formula & system & theory & remark & relative energy with respect to the ferroelectric Pca2_1 film [meV per formula unit] \\
\hline
antipolar orthorhombic (Pbca) ZrO2 & clamped to the polar phase's (101) plane at -2% biaxial strain, in its own lowest orientation & PBEsol & not checked against measurements & -19.8 \\